## amorphous-phase InGaZnO4, Ga atom (with a share of the trapped electrons; neighbours O at 1.84, 1.88 and 1.96 Å; nearest metal Zn at 2.66 Å; 1.52 Å from the defect) at an O vacancy (charge 0; the missing O was bonded to 1 In, 1 Ga and 2 Zn; nearest metals Ga at 1.5 Å, Zn at 1.7 Å, In at 2.3 Å, Zn at 2.6 Å and Zn at 3.3 Å)
HSE06 on r2SCAN geometries results
remark: such values missed their lab check; a learned potential made the glass
⁷¹Ga quadrupole coupling constant (C_Q): 17.3 MHz
quadrupolar asymmetry parameter η_Q: 0.20